DFT results

Calculations on ScSb(100)/BaWO4(001) with r2SCAN+rVV10 yield a minimum distance across the interface d_min of 2.12 Å and an interface dipole Δ of 1.16 eV. With r2SCAN+rVV10, we obtain for CrSb(10-10)/LiF(100) (remark: this method failed a lab check: work of separation) an ideal work of separation (W_sep) of 0.212 J m-2.